* monoclinic Sr4Rh2Se5F4 [No. 7], NSP calculation: r²SCAN ρ 5.36 g/cm³, cohesive energy E_c 4.65 eV/atom
* orthorhombic Nb2N3 [No. 71], NSP calculation: r²SCAN ρ 6.28 g/cm³, cohesive energy E_c 6.56 eV/atom, DOS at E_F 0.255 per eV per atom
* monoclinic Ni3IrO5 [No. 6]: r2SCAN+U ρ 8.53 g/cm³, ΔE vs. competing phases 49 meV/atom, DOS at E_F 0.17 per eV per atom
* HfV2Zn4 [P-6m2]: r²SCAN ρ 8.34 g/cm³, cohesive energy E_c 3.18 eV/atom, DOS at E_F 0.278 per eV per atom